Calculated properties

compound  symmetry  functional  result  measured
Ag2CdSiSeS3  Cm  r²SCAN  formation energy from the elements -0.5 eV atom⁻¹  -
IrPt4Cu9Ga2  P4/mmm  HSE  calculated energy band gap 0.0 eV  -
As$_4$Fe$_8$GaKMn$_2$  P4/m  r²SCAN  site magnetic moment (max.) 3.34 Bohr magnetons; saturation magnetisation μ_0M_s 1.32 T; magnitude of the spin polarisation P at the Fermi energy 22 %; magnetic energy difference ΔE = E$_{other}$ − E$_{FM}$ (lowest-energy other order) 24 meV per magnetic atom  -
Be$_3$MgTe$_6$Zn$_2$  Pna2$_1$  r2SCAN+rVV10  V/N 26 Å³ per atom  -
MnPd$_{15}$S$_{16}$  I$\bar{4}$  r²SCAN  V/N 18 Å³ per atom  -
SSi$_2$Zr$_3$  Pmmn  r²SCAN  bulk modulus B 141 GPa  -
C49 titanium disilicide(021) surface  -  r²SCAN  electron work function 4.8 eV  TiSi2 (Fddd): work function = 3.95 eV
CaGe$_2$O$_5$  Pbca  r²SCAN  crystal density 5.04 g/cm³; formation energy with respect to competing phases 80 meV atom⁻¹; cohesion energy 5.21 eV atom⁻¹  CaGe2O5 (phase not stated): density = 4.86 g/cm³